Task: estimate the rev-vdW-DF2 result for an ordered monolayer of the amine C4H11N (R-NH2 → RNH2*, R = butyl) on bare Ru(101̄0) substrate (remark: not checked against measurements; a small difference, which magnifies errors).
Answer: reaction energy per added molecule (on going from 3.49 to 4.36 per nm², negative if favourable) -1.2 eV

Q: What does LAK on r2SCAN geometries give for a Zn atom (bonded to 4 O; 3.90 Å from the defect) at an O vacancy holding one H (charge +1; as H on metal; the missing O was bonded to 2 In and 1 Zn; nearest metals Zn at 2.0 Å, In at 2.1 Å, In at 2.5 Å, Zn at 2.8 Å and Zn at 3.2 Å) in amorphous In-Zn oxide (In:Zn = 1:5) (remark: such values missed their lab check; a learned potential made the glass)?
A: The quadrupole coupling C_Q of ⁶⁷Zn is -12.2 MHz.